Simulation summary

ordered TlI0.2Br0.8 (space group #139) by r2SCAN+rVV10 -> nearest neighbours (Tl–Br) 3.27 Å, nearest neighbours (Tl–I) 3.34 Å
Sc4Zr2S9 (space group #165) by r2SCAN meta-GGA -> mean Bader charge (Sc) 1.86 e, mean Bader charge (Zr) 1.99 e, mean Bader charge (S) -1.27 e
Na2PaUO6 (space group P21/c) by r2SCAN meta-GGA -> calculated band gap 1.73 eV
Nb4GeB (space group #124) by r2SCAN meta-GGA -> formation energy -0.52 eV per atom
Ti6InSb2 (space group P-62m) by r2SCAN meta-GGA -> volume 18.9 Å³ per atom
La4Ag2N (space group C2/m) by r2SCAN meta-GGA -> elastic constant (C46) 0.2 GPa
AsTeSe4 (space group #12) by r2SCAN+rVV10 -> electrons per atom (filled shells, Se 4p) 4.3, band centre from the Fermi level (filled shells, Se 4p) -2.66 eV
CIPS (CuInP2S6) (space group #9) by r2SCAN+rVV10 -> quadrupole coupling size (In) 18.2 MHz, highest NQR line (In) 2.88 MHz